Simulation summary

| crystal | symmetry | method | result |
|---|---|---|---|
| Mg₂HgZn₂Se₅ | R3m, rhombohedral | DFT (PBEsol) | elastic constant C13 36.69 GPa; elastic constant C33 95.03 GPa; elastic constant C44 14.52 GPa; Poisson's ratio (Voigt–Reuss–Hill average) 0.349; polycrystalline longitudinal sound velocity 3.892 km/s; transverse acoustic velocity v_T in polycrystalline form 1.874 km/s |
| ordered Ba₀.₂₅Sr₀.₇₅S | P4/mmm, tetragonal | DFT (PBEsol) | elastic constant C13 18.11 GPa; elastic constant C33 117.0 GPa; elastic constant C44 23.28 GPa; Poisson's ratio (Voigt–Reuss–Hill average) 0.244; polycrystalline longitudinal sound velocity 4.888 km/s; transverse acoustic velocity v_T in polycrystalline form 2.846 km/s |
| ordered Cs₀.₅K₀.₅H | R3m, rhombohedral | DFT (PBEsol) | elastic constant C13 4.55 GPa; elastic constant C33 31.66 GPa; elastic constant C44 7.37 GPa; Poisson's ratio (Voigt–Reuss–Hill average) 0.232; polycrystalline longitudinal sound velocity 2.872 km/s; transverse acoustic velocity v_T in polycrystalline form 1.696 km/s |
| Cs₂TeN₂ | R3̄m, rhombohedral | BEEF-vdW | elastic constant C13 5.21 GPa; elastic constant C33 25.83 GPa; elastic constant C44 5.87 GPa; Poisson's ratio (Voigt–Reuss–Hill average) 0.261; polycrystalline longitudinal sound velocity 2.280 km/s; transverse acoustic velocity v_T in polycrystalline form 1.296 km/s |
| Ca₃ZnN₂O | P4/mmm, tetragonal | DFT-LDA | elastic constant C13 56.23 GPa; elastic constant C33 266.7 GPa; elastic constant C44 47.98 GPa; Poisson's ratio (Voigt–Reuss–Hill average) 0.248; polycrystalline longitudinal sound velocity 7.240 km/s; transverse acoustic velocity v_T in polycrystalline form 4.189 km/s |
| Mg₃BN₃ | P6₃/m, hexagonal | DFT (PBEsol) | elastic constant C13 91.41 GPa; elastic constant C33 194.3 GPa; elastic constant C44 92.40 GPa; Poisson's ratio (Voigt–Reuss–Hill average) 0.230; polycrystalline longitudinal sound velocity 9.407 km/s; transverse acoustic velocity v_T in polycrystalline form 5.573 km/s |
| HfOHI | R3̄m, rhombohedral | HSE06+D3(BJ) | elastic constant C13 15.54 GPa; elastic constant C33 81.83 GPa; elastic constant C44 14.93 GPa; Poisson's ratio (Voigt–Reuss–Hill average) 0.269 |
| Zr₂AgCu | P4/mmm, tetragonal | DFT (PBEsol) | elastic constant C13 103.7 GPa; elastic constant C33 180.6 GPa; elastic constant C44 67.49 GPa; Poisson's ratio (Voigt–Reuss–Hill average) 0.338; polycrystalline longitudinal sound velocity 4.620 km/s; transverse acoustic velocity v_T in polycrystalline form 2.284 km/s |
| Mg2SeBr2 | P-3m1 | rev-vdW-DF2 | elastic constant C13 10.42 GPa; elastic constant C33 35.31 GPa; elastic constant C44 8.10 GPa; Poisson's ratio (Voigt–Reuss–Hill average) 0.258 |
| MgCdZn₃O₅ | R3m, rhombohedral | DFT (PBEsol) | elastic constant C13 91.74 GPa; elastic constant C33 226.6 GPa; elastic constant C44 23.61 GPa; Poisson's ratio (Voigt–Reuss–Hill average) 0.384; polycrystalline longitudinal sound velocity 5.603 km/s; transverse acoustic velocity v_T in polycrystalline form 2.433 km/s |
| SrNiSeO6 | P312 | DFT (PBEsol) | elastic constant C13 64.15 GPa; elastic constant C33 148.9 GPa; elastic constant C44 47.38 GPa; Poisson's ratio (Voigt–Reuss–Hill average) 0.291; polycrystalline longitudinal sound velocity 6.303 km/s; transverse acoustic velocity v_T in polycrystalline form 3.423 km/s |
| ordered ZnSe₀.₅Te₀.₅ | P3m1, trigonal | SG4 | elastic constant C13 33.62 GPa; elastic constant C33 107.9 GPa; elastic constant C44 19.90 GPa; Poisson's ratio (Voigt–Reuss–Hill average) 0.313; polycrystalline longitudinal sound velocity 3.974 km/s; transverse acoustic velocity v_T in polycrystalline form 2.075 km/s |